[PBEsol ΔSCF on r²SCAN+rVV10 geometries] clean anatase TiO2(101) surface, surface Ti atom (bonded to 5 O, and to F of the adsorbate; 0.7 Å below the adsorbate-free surface's top heavy atom; one of 2 alike) beside intact adsorbed SiF4, surface coverage 0.86 nm⁻² (remark: its lab check passed, but had no case like this; at best metastable, as a reacted form is lower; less sure for a transition metal in a compound): XPS chemical shift of Ti 2p3/2 from the substrate component = 0.04 eV